DFT results

TiVCl6 (No. 12), Zr substituting for vanadium (Zr_V), site fraction 1/4
functional: HISS
theoretical largest energy gap near the Fermi level: 1.938 eV
theoretical E_LUMO − E_HOMO: 1.938 eV
total spin magnetic moment of the cell: 1 μB
maximum local spin moment: 2.454 μB

Nb2CoSi2 (No. 12), (001) face, 15.9 Å slab
functional: r²SCAN+rVV10
electron work function: 3.9 eV

alpha-cristobalite SiO2 (P41212), Nb substituting for Si, 12.5% Nb
functional: DFT-HSE06
remark: doubtful: the cells may differ in a second way, such as a distortion that only some of them made, so their differences needn't come from the stated change
theoretical largest energy gap near the Fermi level: 3.569 eV
theoretical E_LUMO − E_HOMO: 2.865 eV
lab value: undoped SiO2 (amorphous, fused silica): band gap 9.0 eV (298 K)

ZnVAlO4 (Imma), neutral V-on-Zn antisite, 28-atom cell
functional: DFT-r2SCAN
average outward displacement of the defect's nearest neighbors: -0.044 Å
largest atomic shift in the host crystal: 0.057 Å

Mg4Zr5 (No. 139), (100) face, 14.1 Å slab
functional: DFT (LDA)
electron work function: 3.5 eV

Mg2C3 (No. 58)
functional: DFT-HSE06
formation energy from the elements: 0.1 eV/atom
lab value: formation enthalpy 79.5 kJ/mol (298 K)

CaMgPd (No. 62), (001) face, 12.6 Å slab
functional: r²SCAN+SOC
electron work function: 2.8 eV

Ga3AlAs4 (No. 160), neutral Ga-on-Al antisite (GaAl) (site 2 of 2), 48-atom supercell
functional: DFT-r2SCAN
average outward displacement of the defect's nearest neighbors: 0.001 Å
largest atomic shift in the host crystal: 0.002 Å

Ti2MoAu (Fm-3m), (110) surface, 4.5 Å film
functional: optB88-vdW
theoretical band gap Eg: 0.0 eV

Mo5Si3 (C2/c), Li substituting for Si (next to 8 Mo and 2 Si), 1 in 12
functional: DFT-HSE06
substitution energy: 1.8 eV

ScHf5N6 (C2/m), neutral Sc-on-Hf antisite (site 2 of 3), 36-atom cell
functional: DFT-PBEsol
average DOS within approximately ±0.4 eV of the Fermi level: 0.281 states/eV per atom

Cs2BaCd2Te4 (No. 12), (010) face, 4.7 Å slab
functional: HSE12
CBM depth below vacuum: 1.9 eV

Ag2Te2S (No. 2)
functional: DFT-r2SCAN
a-axis length: 4.332 Å
cell parameter along the b axis: 7.246 Å
c: 8.975 Å

NbAu2 (P6/mmm), Pt substituting for Au, 5.56% Pt
functional: GAM
average DOS within approximately ±0.4 eV of the Fermi level: 0.364 states/eV per atom

Nb2V3Rh (No. 194), Ta substituting for Nb (Ta_Nb), site fraction 1/12
functional: DFT-PBEsol
average DOS within approximately ±0.4 eV of the Fermi level: 1.049 states/eV per atom

Mg2VIn3S8 (No. 166), neutral native vanadium interstitial, 28-atom simulation cell, with respect to the elemental phases
functional: WC
remark: doubtful: it includes the strain energy of another functional's geometry
formation energy: 0.6 eV